Computed values

formula & symmetry & case & theory & remark & result \\
\hline
tantalum & Im-3m & unsupported 0.94-nm-thick nanosheet with (110) faces, made, 4 atomic layers, 300 K, current along [1-1-1] & RPBE on rescaled r2SCAN geometries & not checked against measurements & Sharvin conductance per unit width 15.3 G₀/nm; ballistic conductance normalised to cross-sectional area 1.25 ×10¹⁵ S/m²; per-area ballistic conductance ratio (G/A)/(G/A)_bulk 0.743; (σ/τ)/(σ/τ)_bulk at equal constant τ 0.610 \\
niobium arsenide & I41md & unsupported 1.18-nm-thick nanosheet with (001) faces, made, 8 atomic layers, unlike faces with the top one Nb-terminated, with 8.3 F atoms/nm² adsorbed in an ordered layer on the top face, 300 K, current along the less conductive in-plane <100> axis & PBEsol + non-self-consistent spin-orbit coupling on rescaled r2SCAN geometries & not checked against measurements & Sharvin conductance per unit width 3.76 G₀/nm; ballistic conductance normalised to cross-sectional area 0.249 ×10¹⁵ S/m²; per-area ballistic conductance ratio (G/A)/(G/A)_bulk 5.37; (σ/τ)/(σ/τ)_bulk at equal constant τ 3.51 \\
Ir & Fm-3m & free-standing 0.77 nm thick (100) film, 4 atomic layers, with 6.7 Cl atoms/nm² adsorbed in an ordered layer on the top face, 300 K, current along [011] & RPBE on rescaled r2SCAN geometries & not checked against measurements & Sharvin conductance per unit width 13.8 G₀/nm; ballistic conductance normalised to cross-sectional area 1.37 ×10¹⁵ S/m²; per-area ballistic conductance ratio (G/A)/(G/A)_bulk 0.688; (σ/τ)/(σ/τ)_bulk at equal constant τ 0.394; ballistic conductance relative to the clean film along the same crystal direction 0.627 \\
cobalt & P63/mmc & unsupported 0.79-nm-thick nanosheet with (0001) faces, made, 4 atomic layers, 300 K, current along [11-20] & r2SCAN on rescaled PBEsol geometries & not checked against measurements; a lower magnetic state may have been missed & Sharvin conductance per unit width 10.7 G₀/nm; ballistic conductance normalised to cross-sectional area 1.03 ×10¹⁵ S/m²; per-area ballistic conductance ratio (G/A)/(G/A)_bulk 0.975; (σ/τ)/(σ/τ)_bulk at equal constant τ 1.17; ratio of majority-spin to total ballistic conductance 56 % \\
Ir-Al compound IrAl & Pm-3m & unsupported 0.21-nm-thick nanosheet with (110) faces, made, 1 atomic layer, 300 K, current along [001] & RPBE on rescaled r2SCAN geometries & not checked against measurements & ballistic conductance per unit width at E − EF = -0.2 eV 5.17 G₀/nm; ballistic conductance per unit width at E − EF = -0.1 eV 4.94 G₀/nm; ballistic conductance per unit width at E − EF = +0.1 eV 3.95 G₀/nm; ballistic conductance per unit width at E − EF = +0.2 eV 3.49 G₀/nm \\
scandium trialuminide & Pm-3m & unsupported 3.07-nm-thick nanosheet with (111) faces, made, 13 atomic layers, with 3.5 H atoms/nm² adsorbed in an ordered layer on the top face, 300 K, current along [10-1] & RPBE on rescaled r2SCAN geometries & not checked against measurements & ballistic conductance per unit width at E − EF = -0.2 eV 15.8 G₀/nm; ballistic conductance per unit width at E − EF = -0.1 eV 14.3 G₀/nm; ballistic conductance per unit width at E − EF = +0.1 eV 15.3 G₀/nm; ballistic conductance per unit width at E − EF = +0.2 eV 14.7 G₀/nm \\
ruthenium aluminide & Pm-3m & unsupported 0.78-nm-thick nanosheet with (111) faces, made, 9 atomic layers, both faces Al-terminated, with 6.5 N atoms/nm² adsorbed in an ordered layer on the top face, 300 K, current along [1-21] & r2SCAN & not checked against measurements; the adsorbed layer is unstable against desorbing as molecules & Sharvin conductance per unit width 4.25 G₀/nm; ballistic conductance normalised to cross-sectional area 0.425 ×10¹⁵ S/m²; per-area ballistic conductance ratio (G/A)/(G/A)_bulk 0.311; (σ/τ)/(σ/τ)_bulk at equal constant τ 0.166; ballistic conductance relative to the clean film along the same crystal direction 0.849 \\
titanium disilicide & Fddd & unsupported 0.21-nm-thick nanosheet with (001) faces, made, with a the shortest axis and c the longest, 1 atomic layer, 300 K, current along [100] & RPBE on rescaled r2SCAN geometries & not checked against measurements & ballistic conductance per unit width at E − EF = -0.2 eV 4.33 G₀/nm; ballistic conductance per unit width at E − EF = -0.1 eV 3.94 G₀/nm; ballistic conductance per unit width at E − EF = +0.1 eV 3.90 G₀/nm; ballistic conductance per unit width at E − EF = +0.2 eV 4.12 G₀/nm \\